| Formula | System | Method | Shortest bond length from La to the ligand's phenolic O [Å] | Longest bond length from La to the ligand's phenolic O [Å] | Shortest bond length from La to water [Å] | Longest bond length from La to water [Å] |
|---|---|---|---|---|---|---|
| [La(C6H4O2)2(H2O)5]− in water | distorted capped square antiprismatic, singlet, ligand bound by 4 phenolic O; ligand, in any protonation state: catecholate | B3LYP-D4/C-PCM with no outer waters | 2.497 | 2.560 | 2.722 | 2.836 |